{"formula": "aqueous cleavage of the Si-H bond of Si(OSiH3)(SiH3)2-H (a cluster model of silicon's native oxide) by F⁻", "case": "3 additional explicit water molecules, 1 M etchant, associative mechanism", "xc": "ωB97M-V/SMD//B3LYP-D4", "remark": "this method missed its lab check; no saddle was found, so a constrained structure stands in for it", "Eel(TS1, Si-F formation) − Eel(separated reactants) [kJ/mol]": -22.4}
{"formula": "(110) rs-MgO/rs-BeO SL", "case": "2 and 2 cation planes in turn, stress-free, space group P1, pseudocubic axes a ≤ b, single domain at 0 K and fixed strain", "xc": "DFT-LDA", "remark": "not checked against measurements; the rock-salt cell is probably only metastable; r2SCAN+rVV10 misses the rise in permittivity seen in real (Be,Mg)O films", "smallest eigenvalue of the static dielectric tensor": 7.38, "intermediate principal value of the static permittivity tensor": 8.62, "highest principal value of the static permittivity tensor": 11.1}
{"formula": "cubic ruthenium metal", "sg": "Fm-3m", "case": "Cr substituting for Ru at the (111) coherent twin boundary", "xc": "r²SCAN", "magnetic moment of Cr at the site nearest the fault plane [μ_B]": 1.90, "local magnetic moment on Cr in the bulk-like region away from the fault [μ_B]": 2.29}
{"formula": "isolated system of one neutral helium atom and one neutral neon atom", "case": "lowest-energy state found, zero impact parameter, as a function of c.m. collision energy", "xc": "scalar-relativistic ωB97M-V", "remark": "the same calculation in r2SCAN missed its lab check on noble gases' repulsion below 80 eV", "classical turning point at 1000 eV [Å]": 0.139, "classical turning point at 3000 eV [Å]": 0.0653}
{"formula": "amorphous In-Ga-Zn-O (In:Ga:Zn = 5:1:3)", "case": "O atom (bonded to 3 In; 2.97 Å from the defect) at an O vacancy holding two H (charge 0; as two H on metals; the missing O was bonded to 3 In and 1 Zn; nearest metals In at 1.9 Å, In at 2.5 Å, In at 2.5 Å, Zn at 2.6 Å and In at 3.6 Å)", "xc": "LAK on r²SCAN geometries", "remark": "such values missed their lab check; a learned potential made the glass", "NQCC C_Q for ¹⁷O [MHz]": 4.28}
{"formula": "the aqueous cleavage of the Si-O bond of Si(CH3)(OH)2-OSiH3 (a cluster model of a low-k organosilicate) by H3PO4", "case": "3 further explicit waters, etchant at 1 mol/L, associative path", "xc": "PBE0-D3(BJ)/SMD//B3LYP-D4", "remark": "this method missed its lab check", "free energy of activation ΔG_act (25 °C, max. rise from reactants or any prior minimum) [kJ/mol]": 82.2, "log10(k_Eyring/s⁻¹) per bond at 25 °C with 1 mol/L etchant": -1.6}
{"formula": "low-density non-crystalline InGaZnO4 (mass density 4.75 g/cm³)", "case": "Zn atom (bonded to 4 O; 2.88 Å from the defect) at interstitial H (charge -1; as H on metal; nearest metals Zn at 1.7 Å, In at 2.1 Å, Zn at 2.9 Å, In at 2.9 Å and Ga at 3.3 Å)", "xc": "r²SCAN", "remark": "such values missed their lab check; a learned potential made the glass; usually not the lowest form at this charge", "⁶⁷Zn C_Q [MHz]": 30.2, "ηQ": 0.30}
{"formula": "(10-11) hexagonal vanadium disilicide surface", "sg": "P6222", "case": "outer planes as cut: Si/Si2/Si/VSi at depths of 0.0/0.6/1.2/1.7 Å", "xc": "optB88-vdW//rev-vdW-DF2", "remark": "not checked against measurements", "surface energy γ (at mid-range chemical potentials) [J/m²]": 2.10}
{"formula": "HfF4 (bulk)", "sg": "C2/c", "case": "etch reaction HfF4(s) + 2 HCl(g) → HfF2Cl2(g) + 2 HF(g)", "xc": "r²SCAN+rVV10", "overall energy of reaction per atom etched [eV]": 3.09}
{"formula": "TiN(100) (clean surface)", "case": "reaction RuCp2 → C10H9Ru* + H* (by C-H scission, on the surface's metal atoms; RuCp2 = bis(cyclopentadienyl)ruthenium) at a full inhibitor layer of 3-hexyne (bound by hexyne → C6H9* + ½ H2; 2.8 per nm²), less one molecule per cell,, 1.78 nm² surface unit cell, gas-phase pressure of 10 Pa", "xc": "transition-state theory on rev-vdW-DF2//r²SCAN+rVV10", "remark": "not checked against measurements; with estimated vibrations", "kB T² d ln k/dT for the reaction from the adsorbed state at 250 °C [eV]": 1.61, "decadic logarithm of the rate coefficient in s⁻¹ for reaction out of the adsorbed state at 250 °C": -2.8, "log10 of the backward rate constant (s⁻¹) at 250 °C": 6.7, "base-10 logarithm of the reactive sticking coefficient, 250 °C": -12.7}
{"formula": "H-free a-SiO_xC_y with 9 at.% C (cell composition Si42C10O64)", "case": "reaction Si-O + H2 → Si-H + H-O of one molecule with one Si-O bond, single typical site: bond length 1.61 Å, Si under attack with 4 O neighbors, departing O with 2 Si neighbors and a bond angle of 121°", "xc": "rev-vdW-DF2 on r²SCAN+rVV10 geometries", "remark": "not checked against measurements; the glass is a bond-switching model", "E(pre-reaction complex) − E(empty glass) − E(free molecule) [eV]": -0.15}
{"formula": "the gas-phase ion-pair formation e⁻ + MoH2F4 → MoH2F3⁺ (rearranged) + F⁻ + e⁻", "xc": "ωB97M-V//ωB97X-D3(BJ)", "remark": "not checked against measurements", "Eth (thermochemical, 0 K) [eV]": 9.00}
{"formula": "amorphous In-Ga-Zn oxide (In:Ga:Zn = 1:1:4)", "case": "O atom (bonded to 1 In and 3 Zn; 3.23 Å from the defect) at interstitial H (charge +1; as a hydroxyl; nearest metals Zn at 2.3 Å, Ga at 2.5 Å, Zn at 2.5 Å, In at 2.6 Å and Zn at 2.9 Å)", "xc": "HSE06 on r²SCAN geometries", "remark": "such values missed their lab check; a learned potential made the glass; includes a lasting rearrangement of the glass", "NQCC C_Q for ¹⁷O [MHz]": 1.44}
{"formula": "aqueous half-reaction [Cu(C6H5N3)(H2O)5]²⁺ + e⁻ ⇌ [Cu(C6H5N3)(H2O)2]⁺ + 3 H2O", "case": "ligand, in any protonation state: benzotriazole", "xc": "PBE0-D3(BJ)/SMD//B3LYP-D4 with 12 explicit outer waters", "remark": "the method's mean absolute error on like measurements is 0.19 V", "standard electrode potential vs SHE [V]": 0.57}
{"formula": "the reaction CH3C(CH3)NH* → CH3C(CH3)N* + H* on Mo(321)", "xc": "r²SCAN+rVV10//rev-vdW-DF2", "remark": "the same calculation in rev-vdW-DF2 missed its lab check", "activation barrier relative to the adsorbed reactant [eV]": 0.88, "transition-state energy relative to the gas-phase reactant [eV]": -1.72}
{"formula": "gas-phase dissociative electron attachment e⁻ + BMe(OMe)2 → BMe(OMe)⁻ + OCH3", "xc": "ωB97M-V//ωB97X-D3(BJ)", "remark": "not checked against measurements", "Eth (thermochemical, 0 K) [eV]": 5.55}
{"formula": "bare Cu(111)", "case": "reaction Et2S → C4H9S* + H* (by C-H scission; Et2S = diethyl sulfide), 0.88 nm² cell", "xc": "optB88-vdW//r²SCAN+rVV10", "remark": "r2SCAN+rVV10 missed its lab check on barriers", "surface reaction barrier starting from the adsorbed state [eV]": 1.53, "transition-state energy relative to the separated reactants [eV]": 0.55}
{"formula": "isolated system of one neutral hafnium atom and one neutral platinum atom", "case": "most stable electronic state found", "xc": "scalar-relativistic r²SCAN", "splitting between the two lowest-energy electron configurations found (R = 1 Å) [eV]": 0.82, "splitting between the two lowest-energy electron configurations found (R = 1.1 Å) [eV]": 0.52, "splitting between the two lowest-energy electron configurations found (R = 1.2 Å) [eV]": 0.18, "splitting between the two lowest-energy electron configurations found (R = 1.3 Å) [eV]": 0.19, "splitting between the two lowest-energy electron configurations found (R = 1.4 Å) [eV]": 0.06, "splitting between the two lowest-energy electron configurations found (R = 1.5 Å) [eV]": 0.29}
{"formula": "the gas-phase reaction MoO2Br2 + Si(OH)(OSiH3)3 → MoO2(OSi(OSiH3)3)Br + HBr", "case": "second reactant: a molecular model of a lone silanol; surface modeled: silica", "xc": "ωB97M-V//ωB97X-D3(BJ)", "remark": "not checked against measurements", "activation enthalpy at 298 K relative to the separated reactants on the singlet surface [kJ/mol]": 29.1}
{"formula": "gaseous RuH4", "case": "name: ruthenium tetrahydride", "xc": "binary-encounter-Bethe (BEB) theory on Hartree-Fock orbitals with an ωB97M-V threshold", "remark": "not checked against measurements; Hartree-Fock's electronic state may differ from DFT's", "peak value of the total electron ionisation cross-section Q_ion [Å²]": 8.57, "energy of the electron-impact ionisation cross-section maximum [eV]": 68}
{"formula": "gaseous TiCl2(OH)", "case": "name: dichloro(hydroxo)titanium", "xc": "ωB97M-V//ωB97X-D3(BJ)", "remark": "not checked against measurements", "ionisation energy (vertical) [eV]": 8.97, "adiabatic ionization energy [eV]": 8.68, "vertical electron affinity (VEA) [eV]": 0.98}
{"formula": "clean (110) surface of tungsten", "case": "reaction [C5HF6O2]* + Mo(CO)6 → [C5HF6O2]Mo(CO)5* + CO at a full inhibitor layer of hexafluoroacetylacetone (enol) (bound by Hhfac → C5HO2F6* + ½ H2; 2.0 per nm²), 1.48 nm² periodic slab model", "xc": "rev-vdW-DF2//r²SCAN+rVV10", "remark": "not checked against measurements", "reaction energy before product desorption, relative to the separated reactants [eV]": -0.12}
{"formula": "hexagonal lanthana", "case": "C on the La site, defect charge +1, O site with CN = 4, host d(O–La) = 2.37–2.45 Å", "xc": "r²SCAN", "Bader partial charge q on one oxygen atom lying 1.3 Å from the defect center [e]": -1.34, "3-atom average of the O net atomic charge (Bader) at 2.0 Å from the defect center [e]": -1.31, "3-atom average of the La net atomic charge (Bader) at 2.5 Å from the defect center [e]": 2.09, "3-atom average of the O net atomic charge (Bader) at 3.6 Å from the defect center [e]": -1.41, "Bader partial charge q on one oxygen atom lying 3.8 Å from the defect center [e]": -1.37, "Bader partial charge q on one lanthanum atom lying 3.9 Å from the defect center [e]": 2.08}
{"formula": "Cu2O(100) with 5.6 bridging OH per 100 Å² (model for the native oxide on copper)", "case": "tricarbonyl(trimethylenemethane)ruthenium adsorbed on a full inhibitor layer of ethanol (bound by EtOH + OH* → C2H5O* + H2O; 5.6 per nm²), less one molecule per cell,, 1.43 nm² periodic slab model", "xc": "optB88-vdW//r²SCAN+rVV10", "remark": "not checked against measurements", "non-dissociative adsorption energy (negative if bound) [eV]": -0.79}